## amorphous oxide of In and Ga in the atomic ratio 2:1, O atom (bonded to 4 In; 3.29 Å from the defect) at an O vacancy (charge +2; the missing O was bonded to 1 In and 2 Ga; nearest metals Ga at 2.1 Å, Ga at 2.2 Å, In at 2.3 Å, Ga at 3.2 Å and In at 3.5 Å)
HSE06 on r2SCAN geometries results
remark: such values missed their lab check; a learned potential made the glass
quadrupole coupling C_Q of ¹⁷O: 1.92 MHz

## gas-phase dissociative ionization e⁻ + HfCl(NMe2) → HfCl + NMe2⁺ (rearranged) + 2 e⁻
B2GP-PLYP-D3(BJ)//ωB97X-D3(BJ) results
remark: not checked against measurements; the spin-orbit correction may lower a closed shell slightly too much; spin-contaminated
thermochemical threshold energy at 0 K: 9.98 eV

## the reaction HCOOH* → CHOH* + O* on Ir(211) precovered with 1.6 (Cp) per nm², 1.82 nm² cell
harmonic transition-state theory on optB88-vdW//rev-vdW-DF2 results
remark: the same calculation in rev-vdW-DF2 missed its lab check on clean surfaces' barriers
log10 of the forward rate constant in s⁻¹ (200 °C): 6.3
log10 of the forward rate constant in s⁻¹ (300 °C): 7.4
log10 of the forward rate constant in s⁻¹ (400 °C): 8.1
log10 of the backward rate constant in s⁻¹ (300 °C, per site at unit coverages): 2.2

## perovskite BaTiO3 with 4 Ba replaced by Ca and 4 Ti by Hf in a supercell of 8 formula units, stress-free P1 structure, one SQS configuration, axes of the pseudocubic cell with a ≤ b ≤ c
PBEsol results
remark: not checked against measurements; the perovskite cell's tilts and polarity may come from its cation order
largest deviation of a cell angle from 90°: 0.1 degrees

## amorphous oxide of In and Ga in the atomic ratio 1:2, 13 O atoms (those within 4 Å of the defect) at interstitial H (charge -1; as H on metal; nearest metals Ga at 1.5 Å, Ga at 2.8 Å, Ga at 3.0 Å, Ga at 3.3 Å and In at 3.4 Å)
r2SCAN results
remark: not checked against measurements; a learned potential made the glass; usually not the lowest form at this charge; without the cell's charged background, about 0.2 eV higher per unit of positive charge
mean initial-state O 1s binding-energy shift (relative to the same atoms without the defect): -0.07 eV

## Ti2AlC (space group P63/mmc), Cl trapped at a vacancy of C, Cl next to 6 Ti
r2SCAN results
remark: not checked against measurements
binding energy of interstitial Cl to the vacancy (positive if they attract, without zero-point energy): 2.43 eV
binding energy of interstitial Cl to the vacancy (positive if they attract, with zero-point energy): 2.41 eV

## m-HfO2, Nb_Hf–F_i complex, charge -1, spin 1/2, about C1 symmetry, nucleus: Hf with 7 O at 2.05 to 2.26 Å, 3.42 Å from the atom with the most spin
DD-PBE0 on HSE06 geometries results
net spin on the atom (in its Voronoi cell): 0.006 electrons

## N2O adsorbed on W(110)-(2×1)-O with 0.5 ML O in threefold hollows, molecularly adsorbed at 0.88 per nm²
r2SCAN+rVV10 results
remark: not checked against measurements; at best metastable, as a reacted form is lower in r2SCAN+rVV10
adsorption energy (negative if bound): -1.33 eV

## slab model of the orthorhombic Pca21 HfO2 (010) surface (free-standing, 6 cation layers), polar axis c, 2×1 cell, bare, doped with 2 La for Hf and 1 O vacancy per 53 Å² cell, dopants in the second cation layer at the face with the higher vacuum level before doping
one-shot HSE06 on r2SCAN+rVV10 orbitals and geometries results
remark: not checked against measurements; the k-mesh can miss a band edge
ionisation energy (face with the higher vacuum level before doping): 8.49 eV
ionisation energy (face with the lower vacuum level before doping): 8.92 eV
electron affinity (face with the higher vacuum level before doping): 2.90 eV
electron affinity (face with the lower vacuum level before doping): 3.34 eV
computed band gap (counting any surface states): 5.58 eV

## dissociation of adsorbed H2 into 2 adsorbed H on Al/Rh-terminated RhAl(110) precovered with H at 13.8 atoms/nm², supercell area of 1.01 nm²
harmonic transition-state theory on RPBE//rev-vdW-DF2 results
remark: getting through the layer probably has a higher barrier
log10 of the forward rate constant in s⁻¹ (200 °C): 7.0
log10 of the forward rate constant in s⁻¹ (300 °C): 7.5
log10 of the forward rate constant in s⁻¹ (400 °C): 7.7
log10 of the backward rate constant in s⁻¹ (300 °C, per site at unit coverages): 12.0
log10 of the reaction probability per collision from the gas (300 °C, if the layer doesn't block it): -4.5

## BAs (space group F-43m), Cd on B's site at the B core of the 30° Shockley partial, Burgers vector 1/6⟨112⟩, line along ⟨110⟩, glide plane (111), core structure: glide set, with its core atoms paired along the line, one defect per 13.5 Å of line
HSE06 on r2SCAN geometries results
remark: the same calculation in r2SCAN missed its lab check in Si; includes the potential of a charged line, which depends on the cell
binding energy to the dislocation (positive if they attract, charge -1): 1.03 eV
binding energy to the dislocation (positive if they attract, charge +1): 1.77 eV

## Mo substituting for Al at the coincidence interface of Al3Sc(111) with N-terminated WC-type TaN(0001), one solute atom per 0.87 nm², matched at 1:4 surface cells, rotated by 0°, TaN strained by -1.6% and -1.6%
PBEsol results
remark: not checked against measurements; an idealized interface, with no sites tried inside the TaN; a lower, rearranged form isn't counted
segregation energy from a substitutional site in bulk Al3Sc (negative if bound) (most stable site): -0.24 eV